Computed values

Within RPBE on rescaled r²SCAN geometries, an unsupported (100) film with a thickness of 0.77 nm, made of nickel silicide NiSi (Pnma, orthorhombic) (slab of 12 atomic layers cleaved to leave Si 0.87 Å above the underlying Ni plane on each face, upper face carrying an ordered array of 5.4 N adatoms per nm²) (remark: partly reconstructed from the ideal cut) is found to have a density of states at the Fermi level (per atom of the conductor) of 0.376 states/(eV atom).

Within RPBE on rescaled r²SCAN geometries, a freestanding 1.04-nm-diameter nanowire oriented along the [110] direction of W (Im$\bar{3}$m, cubic) (24 atoms per period) is found to have a density of states at the Fermi level of 0.881 states/(eV atom).

Within RPBE on rescaled r²SCAN geometries, a freestanding 0.96-nm-diameter nanowire oriented along the [2$\bar{1}$$\bar{1}$0] direction of Os (P6$_{3}$/mmc, hexagonal) (14 atoms per period) (remark: functionals differ widely on its moments) is found to have a density of states at the Fermi level of 1.24 states/(eV atom).

Within PBEsol on rescaled r²SCAN geometries, a freestanding 1.32-nm-diameter nanowire oriented along the [100] direction of Ta (Im$\bar{3}$m, cubic) (25 atoms per period) (remark: functionals differ widely on its moments) is found to have a density of states at the Fermi level of 1.46 states/(eV atom).

Within r²SCAN on PBEsol geometries, randomly placed interstitial O atoms in RhAl (Pm-3m) (11.8 per 100 lattice sites) (remark: not fully relaxed) is found to have a density of states at the Fermi level of 0.29 states/(eV atom).

Within PBEsol + non-self-consistent spin-orbit coupling on rescaled r²SCAN geometries, an unsupported (110) film with a thickness of 1.88 nm, made of Nb (Im$\bar{3}$m, cubic) (8 ML thick) is found to have a density of states at the Fermi level of 1.32 states/(eV atom).

Within LDA on PBEsol geometries, a random distribution of silicon vacancies in vanadium silicide VSi$_{2}$ (P6$_{2}$22, hexagonal) (c = 5.8/100 per lattice site, or 9% relative to Si sites only) is found to have a density of states at the Fermi level of 0.53 states/(eV atom).

Within GGA-PBEsol, randomly distributed Ru_Si substitutional defects in ruthenium silicide Ru$_{2}$Si (Pnma, orthorhombic) (c = 6.2/100 per lattice site, or 19% relative to Si sites only) is found to have a density of states at the Fermi level of 0.75 states/(eV atom).

A free-standing 0.49 nm thick (110) film of Co (Fm-3m) (4 atomic layers) was studied in r²SCAN on rescaled PBEsol geometries, where its density of states at the Fermi level equals 1.15 states/(eV atom).

Within RPBE on rescaled r²SCAN geometries, an unsupported (100) film with a thickness of 2.37 nm, made of Mo (Im$\bar{3}$m, cubic) (15 ML thick) is found to have a density of states at the Fermi level of 0.673 states/(eV atom).

amorphous Al3Sc (melt-quenched) was studied in LDA on PBEsol geometries (remark: a learned potential made the glass), where its density of states at the Fermi level equals 0.55 states/(eV atom) and its energy above the Pm-3m crystal equals 0.257 eV/atom.

Randomly placed Ge atoms on Si sites in CoSi (P213) (12.0 per 100 lattice sites, or 24% of the Si sites) was studied in r²SCAN on PBEsol geometries, where its density of states at the Fermi level equals 0.18 states/(eV atom).

Randomly distributed O interstitials in Al-Nb compound Al$_{3}$Nb (I4/mmm, tetragonal) (DO22 structure, 12.0 defects/100 lattice sites) was studied in LDA on PBEsol geometries, where its density of states at the Fermi level equals 0.16 states/(eV atom).

Randomly distributed Si_Pt substitutional defects in platinum silicide PtSi (Pnma, orthorhombic) (c = 6.0/100 per lattice site, or 12% relative to Pt sites only) was studied in LDA on PBEsol geometries (remark: the perfect host distorts too; many defects may have changed form on relaxing), where its density of states at the Fermi level equals 0.29 states/(eV atom).

A free-standing 0.46 nm diameter [110] nanowire of PtAl (P213) (8 atoms per repeat, as Al4Pt4) was studied in PBEsol + non-self-consistent spin-orbit coupling on rescaled r²SCAN geometries (remark: partly reconstructed from the ideal cut), where its density of states at the Fermi level (broadened, with the Fermi level inside its gap) equals 0.0600 states/(eV atom).

Within r²SCAN, an unsupported (101) film with a thickness of 1.19 nm, made of tungsten silicide WSi$_{2}$ (I4/mmm, tetragonal) (12 atomic layers thick, Si surface and W subsurface layers on each side, 0.99 Å apart before relaxation) is found to have a density of states at the Fermi level of 0.432 states/(eV atom).